First-principles data

Calculations on the (11-20) surface of Hf4AuGaN2 (P-6m2) (6.4 Å film) with MACE-MPA-0 (machine-learned potential) yield a specific surface energy of 1.58 J m⁻².
With PET-MAD-S 1.6 (machine-learned potential), we obtain for the (001) face of lanthanum diarsenide (P21/c, #14) (10.2 Å thin film) a specific surface energy of 0.99 J m⁻².
Calculations on the (11-20) surface of MgZnS2 (P3m1) (3.9 Å film) with mBEEF (remark: doubtful: it includes the strain energy of another functional's geometry) yield a specific surface energy of 0.42 J m⁻².
Calculations on the (110) face of Ti3TaRu4 (P4/mmm, #123) (10.9 Å thin film) with BEEF-vdW (remark: doubtful: it includes the strain energy of another functional's geometry) yield a specific surface energy of 2.49 J m⁻².
With r2SCAN+rVV10, we obtain for the (001) face of Ru5Rh (C2/m, #12) (8.5 Å thin film) a specific surface energy of 3.01 J m⁻².
With mBEEF, we obtain for the (100) surface of Ba2Ca2SbBiS (I4mm) (7.8 Å film) (remark: doubtful: it includes the strain energy of another functional's geometry) a specific surface energy of 0.67 J m⁻².
With DFT-HSE06, we obtain for the (11-20) surface of In4P3As (P3m1) (8.4 Å film) a specific surface energy of 0.55 J m⁻².
With DFT-HSE06, we obtain for the (100) face of CsTaSBr4 (C2, #5) (5.6 Å thin film) (remark: doubtful: it includes the strain energy of another functional's geometry) a specific surface energy of 0.00 J m⁻².
With DFT-HSE06, we obtain for the (110) face of SrGaP (Pnma, #62) (7.7 Å thin film) (remark: doubtful: it includes the strain energy of another functional's geometry) a specific surface energy of 0.79 J m⁻².
With DFT (LDA), we obtain for the (10-10) face of TiCu2Al (P63/mmc, #194) (10.6 Å thin film) (remark: doubtful: it includes the strain energy of another functional's geometry) a specific surface energy of 2.55 J m⁻².
With DFT-HSE06, we obtain for the (10-11) face of Sc6ReO12 (R-3, #148) (11.7 Å thin film) a specific surface energy of 1.34 J m⁻².
With DFT-PBEsol, we obtain for the (100) surface of HfGeO4 (P-421m) (9.2 Å film) a specific surface energy of 1.14 J m⁻².
With DFT (LDA), we obtain for the (010) face of Ag2Cu7Al3 (Imm2, #44) (16.6 Å thin film) (remark: doubtful: it includes the strain energy of another functional's geometry) a specific surface energy of 1.99 J m⁻².
Calculations on the (010) surface of MgLa2Pt2Al3 (Cm) (6.5 Å film) with DFT-r2SCAN yield a specific surface energy of 1.35 J m⁻².
Calculations on the (100) face of IrBiS (Pca21, #29) (6.1 Å thin film) with SevenNet-l3i5+D3(BJ) (machine-learned potential) yield a specific surface energy of 1.21 J m⁻².
Calculations on the (100) face of MgGa2Al2 (I4/mmm, #139) (6.2 Å thin film) with r2SCAN+SOC yield a specific surface energy of 0.85 J m⁻².
With DFT (LDA), we obtain for the (11-20) face of Cd4ZnSTe4 (R3m, #160) (8.9 Å thin film) (remark: doubtful: it includes the strain energy of another functional's geometry) a specific surface energy of 0.38 J m⁻².
Calculations on the (001) face of Ca4PdIn (C2/c, #15) (11.2 Å thin film) with DFT-r2SCAN yield a specific surface energy of 0.68 J m⁻².
With DFT-HSE06, we obtain for the (010) surface of Cs2CaClI3 (Immm) (6.0 Å film) a specific surface energy of 0.10 J m⁻².
With DFT-HSE06, we obtain for the (100) surface of Zr3CoBi (P21/m) (13.5 Å film) (remark: doubtful: it includes the strain energy of another functional's geometry) a specific surface energy of 1.08 J m⁻².
With DFT-PBEsol, we obtain for the (001) face of ScSe2 (C2/m, #12) (5.2 Å thin film) a specific surface energy of 0.24 J m⁻².
Calculations on the (110) face of full-Heusler HfPd2Sn (6.9 Å thin film) with DFT-HSE06 (remark: doubtful: it includes the strain energy of another functional's geometry) yield a specific surface energy of 1.46 J m⁻².
Calculations on the (001) face of HfGaAl (P4/nmm, #129) (14.0 Å thin film) with optB88-vdW (remark: doubtful: it includes the strain energy of another functional's geometry) yield a specific surface energy of 1.56 J m⁻².
With vdW-DF-cx, we obtain for the (110) face of RhNiCuZn (F-43m, #216) (6.1 Å thin film) (remark: doubtful: it includes the strain energy of another functional's geometry) a specific surface energy of 2.32 J m⁻².